Computed values

H-covered Si(110) surface, apart from the reacting sites, reaction SiHCl3(g) → SiCl3* + H* (dissociative adsorption) at two top atoms that surface each other across a trough (bare Si and bare Si), A = 1.25 nm² per surface cell by transition-state theory on r2SCAN+rVV10 (remark: this method missed its lab check on barriers) → base-10 logarithm of the per-site rate (s⁻¹, per free site) of barrier crossing from the gas at 1 Torr and 400 °C 2.3, base-10 logarithm of the per-site rate (s⁻¹, per free site) of barrier crossing from the gas at 1 Torr and 600 °C 2.3, base-10 logarithm of the per-site rate (s⁻¹, per free site) of barrier crossing from the gas at 1 Torr and 800 °C 2.4, base-10 logarithm of the per-site rate (s⁻¹, per free site) of barrier crossing from the gas at 1 Torr and 1000 °C 2.4, log10 k_ads→TS (k in s⁻¹) at 400 °C 11.1, log10 k_ads→TS (k in s⁻¹) at 600 °C 11.5